compound; space group; functional; calculated band gap [eV]
Zn2CdS2Se; Cmc21; DFT-PBEsol; 1.43